Calculated properties

* TaNbC (space group P2/m), Cl substituting for C (next to 2 Nb and 4 Ta), under +1% of biaxial strain in the (001) plane ({10-10} on the underlying hexagonal axes), 25% Cl: DFT (PBE) density of electronic states g(E) within roughly 0.4 eV on either side of the Fermi level 0.491 states/eV per atom
* SrCaSTe (space group R3m, #160): PET-OMAD-S (machine-learned potential) ΔHf -1.9 eV per atom